Computed values

Compound	Case	Theory	Remark	E_th (thermochemical, 0 K) [eV]
the gas-phase dissociative ionization e⁻ + RuBr(CO)4 → RuBr(CO)3 + CO⁺ + 2 e⁻	-	ωB97M-V//ωB97X-D3(BJ)	not checked against measurements	15.13
electron-induced dipolar dissociation of gaseous AcOH into CH3CO⁺ and OH⁻	parent molecule: acetic acid	CCSD(T)//ωB97X-D3(BJ)	not checked against measurements	9.78
electron-impact ion-pair formation from gas-phase IrF3 giving IrF2⁺ and F⁻	-	B2GP-PLYP-D3(BJ)//ωB97X-D3(BJ)	not checked against measurements	10.25
electron-impact ion-pair formation from gas-phase IrOBr giving IrO⁺ and Br⁻	-	B2GP-PLYP-D3(BJ)//ωB97X-D3(BJ)	not checked against measurements	9.93
gas-phase dissociative ionization e⁻ + ZnEtPh → ZnEt + Ph⁺ + 2 e⁻	-	B2GP-PLYP-D3(BJ)//ωB97X-D3(BJ)	not checked against measurements	11.68
the gas-phase dissociative electron attachment e⁻ + Ba(OH)2 → Ba(OH) + OH⁻	-	r²SCAN-D4//ωB97X-D3(BJ)	not checked against measurements	2.82
gas-phase ion-pair formation e⁻ + ZrCl4(py) → ZrCl3(py)⁺ + Cl⁻ + e⁻	py: pyridine	r²SCAN-D4//ωB97X-D3(BJ)	not checked against measurements	6.76
the gas-phase ion-pair formation e⁻ + MoF3Cl → MoF2Cl⁺ + F⁻ + e⁻	-	r²SCAN-D4//ωB97X-D3(BJ)	not checked against measurements	10.54